Calculated properties

## RuFe (space group Pm-3m), (110) surface, 4.2 Å film
DFT-PBE results
net spin moment: 1.4 Bohr magnetons per atom